At the DFT-r2SCAN level, an O atom (bonded to 2 In and 1 Ga at 1.93 to 2.18 Å) in amorphous InGaZnO4 (defect-free, quenched sample 7) (remark: such values missed their lab check; a learned potential made the glass) shows a quadrupole coupling C_Q of ¹⁷O of 4.33 MHz and a field-gradient asymmetry η of 0.14.
At the LAK on r2SCAN geometries level, an O atom (neighbours Zn at 2.03 Å (which has 4 O), In at 2.12 Å (6 O), In at 2.14 Å (5 O), Zn at 2.23 Å (4 O); 3.64 Å from the defect) at an O vacancy holding two H (charge 0; as two H on metals; the missing O was bonded to 2 In, 1 Ga and 1 Zn; nearest metals In at 2.1 Å, In at 2.1 Å, Ga at 2.3 Å, Zn at 2.8 Å and Ga at 3.3 Å) in amorphous In-Ga-Zn-O (In:Ga:Zn = 3:1:2) (remark: such values missed their lab check; a learned potential made the glass; includes a lasting rearrangement of the glass) shows a quadrupole coupling C_Q of ¹⁷O of 2.36 MHz and a field-gradient asymmetry η of 0.55.
At the HSE06 on r2SCAN geometries level, an O atom (bonded to 3 In and 1 Zn; 3.77 Å from the defect) at an O vacancy holding one H (charge -1; as H on metal; the missing O was bonded to 4 In; nearest metals In at 1.9 Å, In at 2.1 Å, In at 2.3 Å, In at 2.6 Å and Zn at 3.1 Å) in amorphous oxide of In and Zn in the atomic ratio 1:1 (remark: such values missed their lab check; a learned potential made the glass; it may ionize in a larger cell; metals trap two of the electrons, and in HSE06 such forms are almost never as stable as charge +1; the sign means little, as η is near 1) shows a quadrupole coupling C_Q of ¹⁷O of 2.09 MHz.
At the HSE06 on r2SCAN geometries level, an O atom (neighbours Ga at 1.92 Å (which has 4 O), Ga at 1.97 Å (5 O), In at 2.20 Å (6 O), In at 2.26 Å (5 O); 2.93 Å from the defect) at interstitial H (charge -1; as H on metal; nearest metals In at 1.9 Å, In at 1.9 Å, Ga at 2.7 Å, Zn at 3.0 Å and Zn at 3.0 Å) in amorphous In-Ga-Zn-O (In:Ga:Zn = 3:1:1) (remark: such values missed their lab check; a learned potential made the glass; usually not the lowest form at this charge; includes a lasting rearrangement of the glass) shows a quadrupole coupling C_Q of ¹⁷O of -1.97 MHz and a field-gradient asymmetry η of 0.57.
At the HSE06 on r2SCAN geometries level, an O atom (bonded to 2 In and 1 Ga at 1.90 to 2.25 Å) in amorphous In-Ga-Zn oxide (In:Ga:Zn = 1:2:1) (defect-free, quenched sample 3) (remark: such values missed their lab check; a learned potential made the glass) shows a quadrupole coupling C_Q of ¹⁷O of 5.03 MHz.